We ran r2SCAN on HfTi2Sn3B2O9N2(2-1-13) (P312) and found that its surface energy is 0.94 J/m2.